DFT results

Crystal; Symmetry; Case; Theory; Remark; Result
TaPd; P4/nmm; Al substituting for Ta, 1 in 16; r2SCAN; -; electronic DOS in a window of about ±0.4 eV centered on the Fermi energy 0.464 states/eV per atom
rhombohedral zirconium(IV) selenide; R-3m; free-standing 2D crystal, 1L; LDA; doubtful: it includes the strain energy of another functional's geometry; ΔHf -1.29 eV atom⁻¹
TiCoNiCu; -; slab model of the (110) surface, thickness ~8 Å, Al replacing the outermost Cu atoms; HISS; -; electron work function 4.59 eV
cubic YAgPd6O8; Pm-3; neutral palladium vacancy defect, 32-atom supercell; optB88-vdW; -; theoretical energy of the lowest unoccupied state relative to the highest occupied state 0.000 eV
cubic Fr2CuF6; Fm-3m; neutral hydrogen in an interstitial position, 36-atom supercell; r²SCAN+rVV10; doubtful: the cells may differ in a second way, such as a distortion that only some of them made, so their differences needn't come from the stated change; electronic DOS in a window of about ±0.4 eV centered on the Fermi energy 0.230 states/eV per atom
Ir2CoPt; R3m; (11-20) surface, 8.1 Å film; PBEsol; -; surface energy σ 2.90 J m-2
Cs2NaVO4; P21/m; neutral Cs vacancy (7-fold site), 32-atom cell; r²SCAN+D3(BJ)-ATM; -; "total spin moment per cell 1 μ_B; largest on-site spin moment 0.146 μ_B"
trigonal Nb2WMoSe8; P3m1; neutral niobium vacancy defect (site 2 of 2), pure-element reservoirs, 36-atom supercell; rev-vdW-DF2; doubtful: it includes the strain energy of another functional's geometry; ΔEf 4.45 eV
(11-20) trigonal Mg7In2 surface; P-31m; 11.0 Å slab; HSE06; doubtful: it includes the strain energy of another functional's geometry; surface energy σ 0.68 J m-2
(110) cubic RhAsS surface; P213; 4.1 Å slab; HSEsol; -; theoretical Eg (direct) 0.629 eV
Ba2SrS3; -; (100) film, about 11 Å thick ({110} on the underlying cubic axes); PBEsol; -; ionization potential 3.79 eV
(010) monoclinic ZrTa2C3 surface; C2/c; 14.3 Å slab; PET-OMat-S (machine-learned potential); -; surface energy σ 2.81 J m-2